Computed values

We ran r²SCAN on PaCoGe in Pnma and found that its magnetization M is 0.00 μ_B/atom.